{"compound": "VHfGe (001) surface", "space_group": "P4/nmm", "system": "film thickness 14.4 Å", "method": "r2SCAN", "surface energy [J/m2]": 2.36}
{"compound": "CaCoNiGe2", "space_group": "I-4m2", "system": "(100) surface, 7.9 Å film", "method": "PET-OMat-S (machine-learned potential)", "surface energy [J/m2]": 1.16}